tetragonal Fe (elemental iron) (I4/mmm, tetragonal) | PBE | density of states within about 0.4 eV of the Fermi level: 1.282 states/eV per atom | largest spin moment on one atom: 1.556 μB [measured: Fe (fcc, Fm-3m): ordered moment = 0.7 μB (for Fe, metastable fcc phase)]
Li2Mn2CoO8 (C2/m), +2% biaxial strain in the (001) plane, other dimensions held | PBEsol (remark: doubtful) | density of states within about 0.4 eV of the Fermi level: 0.378 states/eV per atom | spin polarisation near the Fermi level: 71.71 % | largest spin moment on one atom: 2.279 μB | energy relative to the unstrained cell: 6.883 meV/atom | mean in-plane stress, positive in tension: 5.585 GPa
trigonal W3TaS7Se (P3m1, trigonal) | PBE+D3(BJ) | density of states within about 0.4 eV of the Fermi level: 0.176 states/eV per atom
Bi2Se (P-3m1), +3% biaxial strain in the (10-10) plane | PBE (remark: doubtful) | density of states within about 0.4 eV of the Fermi level: 0.460 states/eV per atom | energy relative to the unstrained cell: 8.380 meV/atom